Calculated properties

According to r²SCAN+rVV10, the etch step (*N)3Si(NH2) + HF(g) → (*N)2SiF(NH2) + *NH (HF breaking the Si-N back bond) on amorphous Si3N4 functionalized with NH2 (4.3/nm²) and NH (4.3/nm²) (at the Si that starts bonded to N at 1.72, N at 1.75, N at 1.77 and N at 1.77 Å, whose 1.77 Å bond breaks, 1.16 nm² cell) (remark: one patch of a glass that a learned potential made; one site of one small amorphous model; the saddle covers only a later part of the step; the surface is metastable, as it has a lower form) has a Δμ⊥ per cell (initial surface → TS, outward positive) of -0.47 e Å, a Hirshfeld (stockholder) charge of the reacting nitrogen atom in the activated complex of -0.25 e, a Hirshfeld (stockholder) charge of the reacting silicon atom in the activated complex of 0.48 e, a Hirshfeld (stockholder) charge of the reacting fluorine atom in the activated complex of -0.28 e and a Hirshfeld (stockholder) charge of the reacting hydrogen atom in the activated complex of 0.08 e. At the r²SCAN+rVV10 level, the etch step (*Si)2(*SiH)Si(NH2) + HF(g) + HF(g) → (*Si)2(*SiH)SiF + HF(g) + NH3(g) (HF replacing NH2, with a second HF as the proton's relay) on Si(100)-2×1 with each dimer capped by one NH2 and one H and all NH2 aligned along one side of the row (1.18 nm² cell) (remark: the saddle covers only a later part of the step) shows a Δμ⊥ per cell (initial surface → TS, outward positive) of -0.26 e Å, a Hirshfeld (stockholder) charge of the reacting silicon atom in the activated complex of 0.18 e and a Hirshfeld (stockholder) charge of the reacting nitrogen atom in the activated complex of -0.23 e. According to r²SCAN+rVV10, the etch step (*O)2SiF2 + H(g) → (*O)SiHF2 + *O• (H• breaking the Si-O back bond, from the Si side) on amorphous SiO2 with 4.1 F per nm² (at a site with one Si that starts bonded to F at 1.56, F at 1.58, O at 1.60 and O at 1.61 Å, whose 1.60 Å bond breaks, 1.45 nm² cell) (remark: one patch of a glass that a learned potential made; one site of one small amorphous model; the surface is metastable, as it has a lower form) has a Δμ⊥ per cell (initial surface → TS, outward positive) of -0.01 e Å and an outward dipole moment of the cell with the products adsorbed, relative to the unreacted surface of 0.17 e Å.